| compound | case | method | remark | result |
|---|---|---|---|---|
| the aqueous cleavage of the Si-Si bond of Si(OH)3-SiH2OH (a cluster model of silicon) by water | 3 further explicit waters, in pure water, associative path | DLPNO-CCSD(T)/CBS//B3LYP-D4 plus ωB97M-V/SMD solvation | this method missed its lab check | Gibbs free energy of the reactant complex relative to the separated reactants at 25 °C 7.5 kJ mol⁻¹; free-energy difference at 25 °C (first intermediate, an adduct, minus separated reactants) 96.4 kJ mol⁻¹; ΔG(IM2) relative to isolated reactants (adduct, T = 25 °C) 51.7 kJ mol⁻¹; Gibbs energy of the third transition state relative to the separated reactants (Si-Si breaks and H transfer, 25 °C) 122.1 kJ/mol; ΔG(INT3) vs. separated reactants (bond broken, new group on the center, 25 °C) 71.0 kJ mol⁻¹; ΔG_TS4 relative to the sum of the isolated reactants (transfer of 3 H, T = 25 °C) 90.0 kJ mol⁻¹ |
| the aqueous cleavage of the Hf-O bond of HfF3-OSi(OH)3 (a cluster model of a silicate of Hf) by HF | 3 further explicit waters, etchant at 1 mol/L, a path on which the metal first binds the new group | r2SCAN-D4/SMD//B3LYP-D4 | this method missed its lab check; includes the metal's uptake of water; the metal may hold too few waters; forms with a further bridge, which can be much lower, were left out | Gibbs free energy of the reactant complex relative to the separated reactants at 25 °C -81.1 kJ mol⁻¹; Gibbs free energy of the first transition state (Hf-F bond formation) relative to the separated reactants at 25 °C -39.2 kJ mol⁻¹; G_rel of the 1st intermediate (intact bond, new metal-bound group other than H2O, T = 25 °C, referenced to separated reactants) -47.0 kJ mol⁻¹; Gibbs free energy of the second intermediate (bond intact, new non-water ligand on the metal) relative to the separated reactants at 25 °C -82.9 kJ mol⁻¹; G(INT3) − G(separated reactants) at 25 °C with the bond intact and a new non-water group bound to the metal -91.8 kJ mol⁻¹; G_rel of the 4th TS (Hf–O bond-breaking step, 25 °C, separated reactants as reference) -69.4 kJ mol⁻¹ |
| wet-etch step in which aqueous OH⁻ breaks the W-O bond of the WO3 cluster model WO2(OH)-OWO2OH | 3 extra explicit H2O, [etchant] = 1 M, hydrolysis pathway | ωB97M-V/C-PCM//B3LYP-D4 | this method missed its lab check; includes the metal's uptake of water; the metal may hold too few waters; forms with a further bridge, which can be much lower, were left out | Gibbs free energy of the reactant complex relative to the separated reactants at 25 °C -162.1 kJ mol⁻¹; relative Gibbs free energy of the W–O cleavage TS at 25 °C (separated reactants = 0) -102.8 kJ mol⁻¹; Gibbs energy ΔG of the post-reactive complex relative to the reactants at infinite separation (25 °C) -98.7 kJ mol⁻¹ |
| the aqueous cleavage of the Si-N bond of Si(NH2)(OH)2-N(SiH3)2 (a cluster model of silicon nitride) by acid hydrolysis with H3O⁺ | 3 further explicit waters, etchant at 1 mol/L, associative path | ωB97M-V/C-PCM//B3LYP-D4 | this method missed its lab check | Gibbs free energy of the reactant complex relative to the separated reactants at 25 °C -13.8 kJ mol⁻¹; Gibbs free energy of the first transition state (Si-O bond formation) relative to the separated reactants at 25 °C 1.8 kJ mol⁻¹; free-energy difference at 25 °C (first intermediate, an adduct, minus separated reactants) -2.1 kJ mol⁻¹; ΔG(IM2) relative to isolated reactants (adduct, T = 25 °C) 11.4 kJ mol⁻¹; free energy of the H-transfer transition state TS3 relative to the isolated reactants at 25 °C 29.3 kJ mol⁻¹; G(INT3, adduct) − G(separated reactants) at 25 °C -16.6 kJ mol⁻¹ |
| the aqueous cleavage of the Si-O bond of SiH-O at a corner of the cage Si4O6, whose other corners bear H (a cluster model of hydrogen silsesquioxane) by acid hydrolysis with H3O⁺ | 3 further explicit waters, etchant at 1 mol/L, associative path | ωB97M-V/SMD//B3LYP-D4 | this method missed its lab check; probably too high, as the hydronium must stay beside the bond | Gibbs free energy of the reactant complex relative to the separated reactants at 25 °C 38.7 kJ mol⁻¹; Gibbs free energy of the first transition state (Si-O bond formation) relative to the separated reactants at 25 °C 62.0 kJ mol⁻¹; relative Gibbs energy of the intermediate adduct (25 °C, separated reactants taken as zero) 58.3 kJ mol⁻¹; ΔG(separated reactants → TS2) for Si–O bond cleavage with 2 transfers of H at 25 °C 62.6 kJ mol⁻¹; Gibbs energy ΔG of the post-reactive complex relative to the reactants at infinite separation (25 °C) -21.4 kJ mol⁻¹ |
| aqueous cleavage of the Si-C bond of Si(OH)3-CH2OH (a cluster model of a low-k film, as made or after a plasma) by water | associative pathway in pure water, 3 extra explicit H2O | ωB97M-V/C-PCM//B3LYP-D4 | this method missed its lab check | Gibbs free energy of the reactant complex relative to the separated reactants at 25 °C 12.4 kJ mol⁻¹; relative Gibbs energy of the intermediate adduct (25 °C, separated reactants taken as zero) 90.3 kJ mol⁻¹; G(TS2) − ΣG(isolated reactants) for Si–C bond breaking with H transfer at 25 °C 166.4 kJ mol⁻¹; Gibbs energy ΔG of the post-reactive complex relative to the reactants at infinite separation (25 °C) -108.4 kJ mol⁻¹ |
| the aqueous cleavage of the Si-N bond of Si(NHSiH3)(NH2)2-NH2 (a cluster model of silicon nitride) by OH⁻ | 3 further explicit waters, etchant at 1 mol/L, associative path | ωB97M-V/SMD//B3LYP-D4 | this method missed its lab check | Gibbs free energy of the reactant complex relative to the separated reactants at 25 °C 27.1 kJ mol⁻¹; Gibbs free energy of the first transition state (Si-O bond formation) relative to the separated reactants at 25 °C 61.1 kJ mol⁻¹; free-energy difference at 25 °C (first intermediate, an adduct, minus separated reactants) 36.2 kJ mol⁻¹; relative Gibbs energy of TS2 (hydrogen transfer, 25 °C, separated reactants as zero) 39.6 kJ mol⁻¹; ΔG(IM2) relative to isolated reactants (adduct, T = 25 °C) 19.3 kJ mol⁻¹; Gibbs energy ΔG of the post-reactive complex relative to the reactants at infinite separation (25 °C) -34.2 kJ mol⁻¹ |
| Si-N cleavage reaction in the SiN_x wet etch by aqueous HF (model cluster Si(OH)3-N(SiH3)2) | associative pathway, 3 additional explicit waters, etchant concentration 1 mol/L | r2SCAN-D4/SMD//B3LYP-D4 | this method missed its lab check | Gibbs free energy of the reactant complex relative to the separated reactants at 25 °C 12.7 kJ mol⁻¹; ΔG(separated reactants → TS1) for Si-F formation with 2 H transfers at 25 °C 55.0 kJ mol⁻¹; free-energy difference at 25 °C (first intermediate, an adduct, minus separated reactants) 33.4 kJ mol⁻¹; relative Gibbs energy of TS2 (hydrogen transfer, 25 °C, separated reactants as zero) 50.7 kJ mol⁻¹; ΔG(IM2) relative to isolated reactants (adduct, T = 25 °C) 16.1 kJ mol⁻¹; Gibbs free energy change from the isolated reactants to transition state 3 (silicon–nitrogen bond scission) at 25 °C 15.5 kJ mol⁻¹ |